DFT results

Ta4Mo3Fe (space group Pmmm)
functional: r²SCAN
calculated energy gap: 0.00 eV

Cd2Mg2TeSe3 (space group C2)
functional: r²SCAN
ρ_calc: 4.55 g/cm^3
energy relative to competing phases: 40 meV per atom
E_coh: 2.96 eV/atom

B2 USb (110) surface
functional: RPBE
E_ads(H) from RPBE: -0.16 eV
ΔE_OH* (RPBE): -1.27 eV
H adsorption energy minus OH adsorption energy (RPBE): 1.11 eV

double perovskite TiMgLa2O6 (010) surface
functional: the study of adsorption in HSE06 (starting from r²SCAN's structures)
HSE06 adsorption energy of OH: 1.21 eV

Sc3Cu4Ge4 (space group Immm), (015) surface
functional: r²SCAN
WF: 4.39 eV

In5La (space group Immm)
functional: r²SCAN+rVV10
volume per atom: 26.2 Å³/atom

Ga3Nb12BO36 (space group Cm)
functional: r²SCANh
volume per atom: 11.8 Å³/atom

Fe2Y3Si3 (space group Cmcm), helium interstitial defect
functional: r²SCAN
remark: in a cell of 32 atoms
E_bind (single He interstitial): -1.25 eV
V(host + one He atom) − V(host): 3.8 Å3

orthorhombic CaZrO3 (space group Pnma), (010) surface
functional: r²SCAN+rVV10
E_surf: 1.48 J/m2

Bi2LaLi3 (space group P-3m1)
functional: HSE06
calculated energy gap: 0.35 eV

Ni2Te (space group Cmcm)
functional: r²SCAN+rVV10
sliding energy barrier: 8.92 meV Å⁻²
interlayer sliding barrier (at the harder gap if there are two): 8.92 meV Å⁻²

pyrite-type PtP2
functional: HSE06
calculated min. direct gap: 2.12 eV
calculated E_gap with SO coupling: 1.68 eV

Fe5Si (space group Immm)
functional: r²SCAN
calculated energy gap: 0.00 eV

Mo4Cs2O13 (space group P-1)
functional: r²SCAN+rVV10
formation enthalpy: -2.22 eV/atom

MoGaO2 (100) surface (space group P2/c)
functional: the study of adsorption in BEEF-vdW (on RPBE's structures)
BEEF-vdW ensemble spread of the O* binding energy: 0.20 eV

Al2GeTe (space group I-42d)
functional: HSE06
calculated energy gap: 1.63 eV